PBEsol+DMFT gives MoS6SrW in C2 a largest lasting moment of a d shell in the paramagnet of 0.064 μB and a largest instantaneous moment of a d shell of 1.711 μB. HISS gives neutral Ti on the Hf site in hafnium titanate in Pnc2 (24-atom supercell) a computed widest gap near the Fermi level of 5.238 eV and a computed gap between filled and empty levels of 5.238 eV. When HfTiO4 (orthorhombic, Pbcn) is measured, the optical gap is 3.42 eV (nanostructure, nanocrystalline sputtered film, allowed indirect transition, optical transmission). sX-LDA gives AuRbS2Se in C2/c a computed band gap of 2.1 eV. PET-MAD-S 1.6 (machine-learned potential) gives a neutral Ge vacancy (site 1 of 2) in Ge3Si6Sn in I-4m2 (30 atoms per supercell, pure elements as reference) a formation energy of 3.9 eV. HSE06 predicts that the (10-10) surface plane of Ag2K in P6_3/mmc (thickness t = 9.9 Å) (remark: doubtful: it includes the strain energy of another functional's geometry) has a surface energy of 0.2 J/m2. HISS gives Mo2W6Cr in Immm (remark: doubtful: it includes the strain energy of another functional's geometry) an energy of mixing from Mo8Cr and W8Cr in the I4/mmm structure of -10.59 meV/atom. r2SCAN predicts that AsHfSbZr in P-3m1 has a volume of 22 Å³/atom. r2SCAN predicts that GaMnRh2 in Fm-3m has a density of states within about 0.4 eV of the Fermi level of 0.578 states/eV per atom, a spin polarisation near the Fermi level of 59.24 % and a largest spin moment on one atom of 3.849 μB. PET-OMat-S (machine-learned potential) gives FeLaSn3 in I4mm a volume of 25 Å³/atom. WC gives the (10-10) surface plane of Pb5S4Se2Sn in P-3m1 (thickness t = 3.6 Å) a computed smallest direct gap of 0.778 eV. r²SCAN+D3(BJ) gives a neutral S vacancy (site 1 of 2) in AuS2Sb in P-1 (32-atom supercell) a mean outward shift of the defect site's first shell of neighbours of -0.284 Å and a largest shift of a host atom of 0.940 Å. HSE06 predicts that the (10-10) surface plane of hexagonal InNi3 (thickness t = 13.7 Å) has a density of states within about 0.2 eV of the Fermi level of 0.288 states/eV per atom, a spin polarisation near the Fermi level of -7.82 % and a largest spin moment on one atom of 0.967 μB. HSE12 predicts that a Pb substitutional on Ga in CaGa2Mg in P4/mmm (substitution level 1/16) has a density of states within about 0.4 eV of the Fermi level of 0.281 states/eV per atom. r²SCAN+D3(BJ)-ATM predicts that MoNTi in P4/nmm has a volume of 12 Å³/atom. PBEsol predicts that the (101) surface plane of triuranium silicide in I4/mcm (thickness t = 9.7 Å) has a work function of 3.6 eV. HSE12 gives the (110) surface of Zr2Ru3PdSi3 in Amm2 (7.1 Å film) (remark: doubtful: it includes the strain energy of another functional's geometry) a surface energy of 2.2 J/m2. HSE06 predicts that neutral Ni on the As site in gersdorffite-P213 (nickel arsenic sulfide) (24-atom supercell) has a density of states within about 0.4 eV of the Fermi level of 0.147 states/eV per atom, a spin polarisation near the Fermi level of 39.42 %, a net spin moment of the cell of 9 μB and a largest spin moment on one atom of 1.169 μB. HSE06 gives Be3HgMg2Te6 in Cm a lattice constant a of 7.344 Å, a lattice constant b of 4.249 Å, a lattice constant c of 21.51 Å, a density of 5.154 g/cm³, a mean distance to the nearest neighbour of 2.555 Å and a mean distance from Mg to its 4 nearest neighbours of 2.734 Å. PBEsol predicts that neutral Al on the Ga site (site 3 of 4) in AlGa2PSb2 in P1 (36-atom supercell) has a computed widest gap near the Fermi level of 0.252 eV and a computed gap between filled and empty levels of 0.252 eV. LDA gives the (100) surface of Zr4RhGa in I422 (9.9 Å film) a work function of 3.1 eV. HSEsol gives the (100) surface of AgCuAl2Te4 in I-42m (15.2 Å film) an electron affinity of 4.4 eV. HSE06 gives a neutral N vacancy (next to 4 Hf and 2 V) in Hf3VCN3 in Amm2 (32-atom cell) a net spin moment of the cell of 5.484 μB and a largest spin moment on one atom of 1.588 μB. HSE06 predicts that a Nd substitutional on La in CoH6La in R-3m (substitution level 1/4) has a computed widest gap near the Fermi level of 3.052 eV, a computed gap between filled and empty levels of 3.052 eV, a net spin moment of the cell of 3 μB and a largest spin moment on one atom of 2.924 μB. TPSS gives Pd4S3Se5 in R3 a computed band gap of 0.0 eV. HISS predicts that a neutral O vacancy (next to 1 P) in stillwellite-type strontium borophosphate (24-atom supercell) has a computed widest gap near the Fermi level of 6.826 eV and a computed gap between filled and empty levels of 6.826 eV. r²SCAN+SOC gives the (110) surface plane of Al3Y4Zn in P4/mmm (thickness t = 7.5 Å) (remark: doubtful) a density of states within about 0.2 eV of the Fermi level of 0.877 states/eV per atom. r2SCAN gives C5N3V8W4Zr4 in Fmm2 a formation energy of -0.6 eV/atom. PBEsol predicts that AlHRbSb in R3m has a bulk modulus of 27 GPa. r2SCAN predicts that Ni10TaTi in C2/m has a formation energy of -0.2 eV/atom. PET-OMat-S+D3(BJ) (machine-learned potential) gives Ag2Al2Se3Te in Fmm2 a transverse speed of sound in a polycrystal of 1.736 km/s and an elastic Debye temperature of 197.8 K. HSE06 gives a Ca substitutional on Mn in full-Heusler Co2MnSi (substitution level 1/8) a density of states within about 0.4 eV of the Fermi level of 0.330 states/eV per atom, a spin polarisation near the Fermi level of 9.74 %, a net spin moment of the cell of 35.8 μB and a largest spin moment on one atom of 3.535 μB. r2SCAN gives Ta substituting for Gd in GdV2O4 in I41/amd (1 in 4) (remark: not the ground state) a density of states within about 0.4 eV of the Fermi level of 0.300 states/eV per atom, a spin polarisation near the Fermi level of 85.17 %, a net spin moment of the cell of 43 μB and a largest spin moment on one atom of 6.782 μB.